Computed values

Task: estimate the r²SCAN result for F solute at a symmetric Σ11 (332)/[11̄0] tilt boundary in BCC Mo (interstitial, 4.3 solute atoms per nm²).
Answer: minimum F–Mo separation 2.16 Å, QTAIM (Bader) atomic charge of the F solute -0.82 e and expansion normal to the boundary relative to the clean boundary 0.28 Å